Computed values

formula, case, theory, remark, "log10 k at 100 °C (high-pressure limit, k in cm³ molecule⁻¹ s⁻¹)", "log10 k at 200 °C (high-pressure limit, k in cm³ molecule⁻¹ s⁻¹)", "log10 k at 300 °C (high-pressure limit, k in cm³ molecule⁻¹ s⁻¹)", "log10 k at 400 °C (high-pressure limit, k in cm³ molecule⁻¹ s⁻¹)"
gas-phase protolysis MoH2Cp2 + CH3CH2OH → MoH(CH3CH2O)Cp2 + H2, -, transition-state theory with Eckart tunneling on r²SCAN-D4//ωB97X-D3(BJ), the same calculation in ωB97M-V missed its lab check on rates, -41.8, -36.1, -32.4, -29.7
gas-phase ligand exchange Cu(P(CH3)3)(acac) + Zn(C2H5)2 → Cu(P(CH3)3)(C2H5) + Zn(C2H5)(acac), acac: acetylacetonate, transition-state theory with Eckart tunneling on r²SCAN-D4//ωB97X-D3(BJ), "not checked against measurements; a lower saddle may exist; overstated, as the saddle lies below the reactants; another path may be far faster", -14.1, -14.7, -15.1, -15.4
gas-phase reaction Ru(C2H5)Cp(CO)2 + Si(OH)(OSiH3)3 → Ru(C2H5)(OH)(CO)2 + Si(OSiH3)3(cyclo[CHCHCHCHCH]), second reactant: a molecular model of a lone silanol; surface modeled: silica, transition-state theory with Eckart tunneling on PBE0-D3(BJ)//ωB97X-D3(BJ), "not checked against measurements; another of the model's groups binds in the highest saddle, which may lie too low", -45.8, -38.8, -35.1, -32.5
gas-phase oxidative addition Rh(EtCp)(CO) + HF → RhH(EtCp)F(CO), -, transition-state theory with Eckart tunneling on PBE0-D3(BJ)//ωB97X-D3(BJ), the same calculation in ωB97M-V missed its lab check on rates; may be far slower at low pressure, -14.9, -14.6, -14.4, -14.2
gas-phase metathesis reaction Ni(C5H7O2)2 + SiH2I2 ⟶ Ni(C5H7O2)I + SiH2IOC(CH3)(CHC(CH3)(O)), acac: acetylacetonate, transition-state theory with Eckart tunneling on ωB97M-V//ωB97X-D3(BJ), "not checked against measurements; a ground state's spin is unsure; overstated, as the saddle lies below the reactants", -18.0, -17.8, -17.6, -17.5
the gas-phase ligand exchange Ir(EtCp)(CO)2 + AlCl3 → IrCl(CO)2 + Al(EtCp)Cl2, -, transition-state theory with Eckart tunneling on r²SCAN-D4//ωB97X-D3(BJ), "not checked against measurements; in ωB97M-V at 300 °C it's limited by the products' separation, so only an upper bound; the pair may be trapped as a complex", -27.4, -23.4, -20.8, -19.4
gas-phase reaction of Ta(N(CH3)2)5 with CH3OH to form Ta(N(CH3)2)4(CH3O) and HN(CH3)2, -, transition-state theory with Eckart tunneling on PW6B95-D3(BJ)//ωB97X-D3(BJ), "the same calculation in ωB97M-V missed its lab check on rates; overstated, as the saddle lies below the reactants", -13.7, -14.1, -14.3, -14.4
the gas-phase protolysis RuCl4 + H2O2 → Ru(OOH)Cl3 + HCl, -, transition-state theory with Eckart tunneling on PW6B95-D3(BJ)//ωB97X-D3(BJ), "the same calculation in ωB97M-V missed its lab check on rates; a ground state's spin is unsure; spin-contaminated; part of the path wasn't followed, so the barrier may be higher", -17.9, -17.1, -16.5, -16.1